DFT results

NbWSiC3 (P3m1) by HISS+SOC → computed E_gap 0.0 eV
cadmium tin selenide Cd3SnSe4 (I-42m) by DFT (LDA) → electron band mass 0.28 m_e
NaIn2BiI6 (R3) by vdW-DF3-opt2 → directional harmonic mean hole mass ⟨1/mh*⟩⁻¹ 4.118 m_e
Ti2P2TeSe (Imm2) by hybrid DFT (HSE06) → average DOS within approximately ±0.2 eV of the Fermi level 0.044 states/eV per atom
ordered Sn0.5Ge0.5 (F-43m), biaxially strained by -0.75% in the (110) plane by DFT (r2SCAN) → density 5.586 g/cc, average nearest-neighbor distance 2.639 Å, shortest Ge nearest-neighbour distance 2.639 Å, distance from germanium to the furthest atom in its first coordination sphere 2.648 Å, (110) out-of-plane strain 0.393 %
Ta-W-Ti compound Ta2W4Ti (R-3m) by SOGGA → computed E_gap 0.0 eV
L12 Fe3Pt, +2.4% biaxial strain in (110), no Poisson relaxation by MEAM (force field) (remark: without LO-TO splitting) → highest phonon wavenumber at q = 0 (without LO–TO splitting) 206 1/cm
YSH (P-6m2), -1.6% biaxial strain in the (11-20) plane by AM05 → strain energy 5.458 meV/atom, half-trace of the in-plane stress tensor (compression negative) -3.804 GPa
gallium scandium oxide Ga3ScO6 (R-3) by MACE-MPA-0 (machine-learned potential) → compression modulus 171 GPa
hafnium zirconium carbide Hf5ZrC (Cm) by DFT (r2SCAN) → average DOS within approximately ±0.4 eV of the Fermi level 0.729 states/eV per atom, largest normal-mode wavenumber at the simulation cell's Brillouin-zone center 557.2 1/cm, energy of mixing ΔE_mix (reference states: Hf6C and Zr6C, both in space group P-31m) 1.671 meV/atom
zinc-blende MgTe, biaxially strained by +0.8% in the (001) plane by hybrid DFT (HSE06) → computed E_gap 3.2 eV [experimental value: unstrained MgTe (zincblende, F-43m): band gap = 3.4 eV (direct, low temperature)]
rhombohedral LaGaO3 (R-3c) by MS0 → formation energy -2.9 eV per atom
copper gallium chloride CuGaCl4 (I-4) by DFT-PBEsol → single-crystal elastic constant C33 20.67 GPa, single-crystal elastic constant C44 9.87 GPa, polycrystalline P-wave velocity 2.251 km/s, transverse elastic wave velocity in the polycrystal 1.417 km/s, elastic-constant Debye temperature TD 158.4 K
potassium iridium telluride KIrTe2 (P-3m1) by hybrid DFT (HSE06) → electron band mass 0.29 m_e
beta-Y2Si2O7 (C2/m), biaxially strained by +1.5% in the (100) plane by M05-2X → computed minimum direct energy gap 9.543 eV
Ni4LiSb (C2/m) by MACE-MPA-0 (machine-learned potential) → softest optical mode frequency at q = 0 (negative if unstable) 111.2 1/cm